{"compound": "mercury chromite(100) slab", "space_group": "Fd-3m", "method": "r2SCAN+U", "vacuum work function [eV]": 4.93}